B3LYP-D4/C-PCM run on second intermediate in the aqueous cleavage of the Si-Sb bond of SiF3-SbH2 (a cluster model of antimony-doped silicon) by OH⁻, 3 further explicit waters, etchant at 1 mol/L, associative path; at this point: with the bond broken and a new group on the center finished: Si-Sb distance (bond to the leaving group) = 4.355 Å, Si-O distance (new bond) = 1.576 Å, angle between the new bond and the bond to the leaving group = 84 degrees
hybrid DFT (HSE06) run on HfO2 in Pca21, Sr on Hf's site next to Ta on Hf's site, charge 0, spin 1/2, about C1 symmetry, nucleus: O with 1 O at 2.08 Å, 2 Hf at 2.08 Å and 1 Sr at 2.32 Å, with the most spin (remark: this charge is never the stable one; the electron may be partly the host's own) finished: net p spin on the atom (in its PAW sphere) = 0.512 electrons